a 6-atom Fe cluster on monolayer MoSe2
functional: r2SCAN+rVV10
remark: this method missed its lab check; reactions weren't searched for, so a lower one may exist
energy of the surface-bond-breaking configuration relative to the lowest-energy intact configuration: -1.83 eV